At the PBE0 level, H-lanthanum borate (P21/m) shows an electronic band gap at the PBE0 level of 7.02 eV.
At the PBE0 level, Cl6Ra2Sr (P-6) shows an electronic band gap at the PBE0 level of 6.77 eV.
According to PBE0, AsBLi2O4 (Cc) has an electronic band gap at the PBE0 level of 6.42 eV.
At the PBE0 level, barytocalcite barium calcium carbonate shows an electronic band gap at the PBE0 level of 7.50 eV.